DFT results

amorphous In-Zn-O with In:Zn = 1:3, O atom (bonded to 2 In and 2 Zn; 3.59 Å from the defect) at interstitial H (charge -1; as H on metal; nearest metals Zn at 1.6 Å, In at 1.9 Å, Zn at 2.7 Å, Zn at 3.0 Å and Zn at 3.1 Å) | LAK on r2SCAN geometries (remark: such values missed their lab check; a learned potential made the glass; usually not the lowest form at this charge) | ¹⁷O quadrupole coupling C_Q (eQV_zz/h): 2.39 MHz
InGaZnO$_4$ with an amorphous structure, O atom (bonded to 1 In, 2 Ga and 1 Zn; 2.62 Å from the defect) at interstitial H (charge +1; as a hydroxyl; nearest metals Ga at 2.3 Å, In at 2.5 Å, Zn at 2.5 Å, In at 2.8 Å and In at 3.4 Å) | LAK on r2SCAN geometries (remark: such values missed their lab check; a learned potential made the glass; includes a lasting rearrangement of the glass) | ¹⁷O quadrupole coupling C_Q (eQV_zz/h): -3.86 MHz
amorphous In-Ga-Zn oxide (In:Ga:Zn = 1:4:1), O atom (bonded to 1 In, 1 Ga and 1 Zn; 3.74 Å from the defect) at an O vacancy with one H 2.6 Å away (charge -1; as H on metal; the missing O was bonded to 1 In and 2 Ga; the metals nearest to the vacant site are Ga at 1.4 Å, In at 1.9 Å, Ga at 2.1 Å, Zn at 3.1 Å and Ga at 3.4 Å) | DFT-r2SCAN (remark: such values missed their lab check; a learned potential made the glass; metals trap two of the electrons, and in HSE06 such forms are almost never as stable as charge +1) | ¹⁷O quadrupole coupling C_Q (eQV_zz/h): 5.55 MHz | asymmetry parameter of the nuclear quadrupole interaction: 0.51
Ga$_2$O$_3$ with an amorphous structure, O atom (bonded to 3 Ga; 3.43 Å from the defect) (the lower in coupling of 2 such) at interstitial H (charge -1; as H on metal; nearest metals Ga at 1.7 Å, Ga at 1.8 Å, Ga at 2.6 Å, Ga at 2.9 Å and Ga at 3.2 Å) | HSE06 on r2SCAN geometries (remark: such values missed their lab check; a learned potential made the glass; usually not the lowest form at this charge) | ¹⁷O quadrupole coupling C_Q (eQV_zz/h): 4.17 MHz
amorphous In-Ga-Zn oxide (In:Ga:Zn = 4:2:3), O atom (bonded to 1 In and 3 Ga; 2.80 Å from the defect) at an O vacancy with one H 2.8 Å away (charge -1; as H on metal; the missing O was bonded to 3 In; the metals nearest to the vacant site are In at 1.9 Å, In at 2.0 Å, In at 2.5 Å, In at 3.1 Å and In at 3.2 Å) | HSE06 on r2SCAN geometries (remark: such values missed their lab check; a learned potential made the glass; metals trap two of the electrons, and in HSE06 such forms are almost never as stable as charge +1) | ¹⁷O quadrupole coupling C_Q (eQV_zz/h): -3.68 MHz
amorphous Ga-Zn-O with Ga:Zn = 2:1, O atom (bonded to 1 Ga and 2 Zn; 3.73 Å from the defect) at an O vacancy (charge 0; the missing O was bonded to 2 Ga and 1 Zn; nearest metals Ga at 1.6 Å, Zn at 1.8 Å, Ga at 2.3 Å, Ga at 2.5 Å and Zn at 3.4 Å) | LAK on r2SCAN geometries (remark: such values missed their lab check; a learned potential made the glass) | ¹⁷O quadrupole coupling C_Q (eQV_zz/h): 3.89 MHz
amorphous In-Ga-Zn oxide (In:Ga:Zn = 3:2:1), O atom (bonded to 2 In and 1 Ga at 1.82 to 2.20 Å), defect-free, quenched sample 5 | HSE06 on r2SCAN geometries (remark: such values missed their lab check; a learned potential made the glass; the sign means little, as η is near 1) | ¹⁷O quadrupole coupling C_Q (eQV_zz/h): 4.43 MHz
amorphous In-Zn-O with In:Zn = 1:2, O atom (bonded to 1 In and 3 Zn; 2.88 Å from the defect) at an O vacancy holding one H (charge -1; as H on metal; the missing O was bonded to 4 Zn; nearest metals Zn at 1.7 Å, Zn at 1.8 Å, Zn at 2.3 Å, Zn at 3.2 Å and Zn at 3.4 Å) | LAK on r2SCAN geometries (remark: such values missed their lab check; a learned potential made the glass; it may ionize in a larger cell; metals trap two of the electrons, and in HSE06 such forms are almost never as stable as charge +1; includes a lasting rearrangement of the glass) | ¹⁷O quadrupole coupling C_Q (eQV_zz/h): -2.57 MHz
amorphous In-Ga-O with In:Ga = 1:5, O atom (bonded to 1 In and 2 Ga at 1.83 to 2.10 Å), defect-free, melt-quenched sample 3 | HSE06 on r2SCAN geometries (remark: such values missed their lab check; a learned potential made the glass) | ¹⁷O quadrupole coupling C_Q (eQV_zz/h): 5.82 MHz
amorphous In-Ga oxide (In:Ga = 1:1), O atom (bonded to 2 In and 1 Ga; 3.06 Å from the defect) at an O vacancy (charge +2; the missing O was bonded to 3 Ga; nearest metals Ga at 2.0 Å, Ga at 2.2 Å, Ga at 2.3 Å, Ga at 3.2 Å and In at 3.5 Å) | HSE06 on r2SCAN geometries (remark: such values missed their lab check; a learned potential made the glass) | ¹⁷O quadrupole coupling C_Q (eQV_zz/h): 4.65 MHz
amorphous In-Ga-O with In:Ga = 1:2, O atom (bonded to 2 In and 1 Ga at 1.85 to 2.05 Å), defect-free, melt-quenched sample 3 | HSE06 on r2SCAN geometries (remark: such values missed their lab check; a learned potential made the glass) | ¹⁷O quadrupole coupling C_Q (eQV_zz/h): 2.79 MHz
In$_2$O$_3$ with an amorphous structure, O atom (bonded to 3 In; 3.91 Å from the defect) at an O vacancy holding one H (charge +1; as H on metal; the missing O was bonded to 3 In; nearest metals In at 2.1 Å, In at 2.2 Å, In at 2.3 Å, In at 3.1 Å and In at 3.2 Å) | HSE06 on r2SCAN geometries (remark: such values missed their lab check; a learned potential made the glass) | ¹⁷O quadrupole coupling C_Q (eQV_zz/h): 6.48 MHz